With PBE, we obtain for the (0 1 0) face of Ag2 S1 (space group No. 63) (14.8 Å film) an electron affinity (EA) of 4.24 eV. Measurements on Ag2 S1 (P21/c) find an electron affinity of 3.66 eV.